DFT results

ordered Sc<sub>2</sub>S<sub>1.5</sub>Te<sub>1.5</sub> (Cm, No. 8) by PET-OMat-S+D3(BJ) (machine-learned potential) → shear modulus (Hill average) 22.78 GPa, Young's modulus (Hill average) 57.03 GPa, Poisson's ratio (Hill average) 0.252
ordered AgAlSTe<sub>0.5</sub>Se<sub>0.5</sub> (P1, No. 1), P1 order with 67% unlike pairs by HSE → calculated band gap 2.48 eV
MoVSi (Pnma, No. 62) by mBEEF (remark: doubtful: it includes the strain energy of another functional's geometry) → formation energy -0.39 eV per atom
LaAu2Li2 (I4/mmm), +1.6% biaxial strain in the (001) plane by AM05 → volume 20.8 Å³ per atom
TaTcIrGa (P4<sub>2</sub>/mmc, No. 131) by PET-OMAD-S (machine-learned potential) → shear modulus (Hill average) 107.2 GPa, Young's modulus (Hill average) 281.1 GPa, elastic constant C11 381.0 GPa, elastic constant C12 170.7 GPa, elastic constant C13 182.5 GPa, elastic constant C33 395.6 GPa
NbPt (Pmma, No. 51) by r²SCAN-L → density of states within about 0.2 eV of the Fermi level 0.865 states/eV per atom, mean Fermi velocity 4.141 10⁵ m/s
Zr<sub>2</sub>Cr<sub>2</sub>AlC<sub>3</sub> (P6<sub>3</sub>/mmc, No. 194) by GGA-PBEsol → volume 12.3 Å³ per atom
Al<sub>3</sub>B<sub>3</sub>N<sub>4</sub>Sb<sub>2</sub> (P3m1, No. 156) by r²SCAN+rVV10 → volume 12.4 Å³ per atom
Ca<sub>2</sub>TaPbO<sub>6</sub> (R3, No. 146) by r²SCAN (remark: doubtful: the average over energy may be far from the value at the Fermi level itself, and can even change the other way) → density of states within about 0.2 eV of the Fermi level 0.353 states/eV per atom
ScV<sub>2</sub>B<sub>6</sub> (P6/mmm, No. 191) by DFT-LDA (remark: doubtful: it includes the strain energy of another functional's geometry) → formation energy -0.86 eV per atom
Sr2CoWO6 (Fm-3m), +1.6% biaxial strain in the (001) plane by revTPSS → magnetic moment 0.30 μB per atom
Hf<sub>2</sub>VGe<sub>2</sub> (P4/mbm, No. 127) by PBEsol+DMFT → calculated band gap 0.00 eV
BaCdAsF (P4/nmm), +0.75% uniaxial strain along [001] by DFT-LDA → electron effective mass 0.23 electron masses
Mo3VS8 (P-6m2), +1.5% biaxial strain in the (0001) plane by rev-vdW-DF2 → strain normal to the (0001) plane -0.640 %
WInO4 (P-3m1), -1% biaxial strain in the (10-10) plane by GGA-PBEsol → calculated smallest direct gap 3.451 eV
AsTe (Fm-3m), +2.4% shear strain between [001] and [110] by HSE (remark: doubtful: the k-mesh, or the interpolation on it, may be too coarse) → energy relative to the unstrained cell 0.297 meV/atom, shear stress 0.286 GPa
Ti<sub>2</sub>CrCoPt<sub>2</sub>Al<sub>2</sub> (P4mm, No. 99) by r²SCAN (remark: doubtful: it includes the strain energy of another functional's geometry) → energy relative to the P-4m2 order 81.30 meV/atom
MgPd<sub>5</sub>Sn (P4/mmm, No. 123) by r²SCAN → bulk modulus 135 GPa
ordered Ga<sub>0.625</sub>Al<sub>0.375</sub>Te<sub>0.125</sub>Se<sub>0.875</sub> (P3m1, No. 156), at 3 GPa by HSE06+D3 → calculated smallest direct gap 1.560 eV, hole mass (harmonic mean over directions) 0.276 m_e
Mo<sub>3</sub>CAs (Cmcm, No. 63), +1.5% biaxial strain in the (001) plane by HSE → density of states within about 0.2 eV of the Fermi level 0.584 states/eV per atom, energy relative to the unstrained cell 7.354 meV/atom, mean in-plane stress, positive in tension 5.409 GPa
Mg<sub>2</sub>RuH<sub>6</sub> (Fm-3m, No. 225), -2% uniaxial strain along [111] by DFT-LDA → calculated smallest direct gap 2.992 eV
Cr2Ni3 (I4/mmm) by GGA-PBEsol → formation energy 0.01 eV per atom
ordered W<sub>1.5</sub>Mo<sub>0.5</sub>CuCo<sub>5</sub> (P4/mmm, No. 123) by GGA-PBEsol → magnetic moment 0.14 μB per atom
Mg2ZrSiO6 (R3) by HSE → volume 9.9 Å³ per atom